First-principles data

Formula; Case; Theory; Remark; Quadrupole coupling C_Q of ⁷¹Ga [MHz]
glassy InGaZnO4; "Ga atom (bonded to 4 O; 3.36 Å from the defect) at interstitial H (charge -1; as H on metal; nearest metals Zn at 1.7 Å, In at 1.9 Å, Zn at 2.6 Å, Zn at 3.4 Å and Ga at 3.4 Å)"; LAK on r2SCAN geometries; "such values missed their lab check; a learned potential made the glass; usually not the lowest form at this charge"; 22.7